1T-TiLiS2 | LAK | calculated band gap: 0.00 eV
SnZnSe2 in I-42d | DFT-HSE06 | calculated band gap: 1.10 eV
CH3F in P21/c | r²SCAN+D3(BJ) | calculated band gap: 7.64 eV
C4S6 in P21/c, monoclinic, under 3 GPa pressure | DSH | calculated band gap: 2.23 eV
Al4InN2As3 in R3m, rhombohedral, in the unit cell of InGa4N2As3 | DFT-PBEsol | calculated band gap: 0.00 eV
B2PAs in I-42d, -0.8% uniaxial strain along [001] | DFT-HSE06 | calculated band gap: 1.72 eV
PdPt2Se6 in P-31c, trigonal | HSE06+D3(BJ) | calculated band gap: 0.00 eV
B4P2NSb in P3m1, trigonal | rSCAN | calculated band gap: 0.00 eV
NbTiO4 in C2/m, monoclinic | PBEsol+DMFT | calculated band gap: 0.00 eV
K2CuAuC4 in P4/mmm, on the lattice of Rb2CuAuC4 | DFT (LDA) | calculated band gap: 1.74 eV
HgSe2 in Fm-3m, cubic | HSEsol | calculated band gap: 0.00 eV
CuCo2Si2 in R3m, rhombohedral | DFT-HSE06 | calculated band gap: 0.00 eV
LiF2H in R-3m, rhombohedral | HSEsol | calculated band gap: 10.42 eV
NbLuS4 in C2/c, monoclinic | PBEsol+DMFT | calculated band gap: 0.51 eV
Sn4SO7 in R3, rhombohedral, shear strain of +1.5% between the [0001] and [1-100] directions | r²SCANh | calculated band gap: 1.48 eV
Ga5InP2As4 in Pm, monoclinic, biaxially strained by +1.2% in the (001) plane | DSH | calculated band gap: 1.37 eV
rhombohedral FeBiO3 | r²SCAN+rVV10 | calculated band gap: 1.94 eV
FeWV2 in Fm-3m, cubic | DFT-HSE06 | calculated band gap: 0.00 eV
ilmenite TiNiO3 in R-3, rhombohedral | DFT-HSE06 | calculated band gap: 4.07 eV
ZrHf3O8 in I-42m, tetragonal, biaxially strained by -2% in the (001) plane | HSE06@PBE | calculated band gap: 6.48 eV
Ru6NbTi5 in Immm, orthorhombic | DFT-HSE06 | calculated band gap: 0.00 eV
Ga3AlIn2Se6 in P-1, triclinic, P-1 chemical order, 40% hetero-pairs | HSE06+D3(BJ) | calculated band gap: 1.60 eV
CdMnOS in Pmmn, spins 90° spiral | DFT (LDA) | calculated band gap: 0.00 eV
Be3Pb3S2Se4 in Cm, monoclinic, +1.5% [010] uniaxial strain, lateral dimensions fixed | PBEsol+D3(BJ) | calculated band gap: 0.67 eV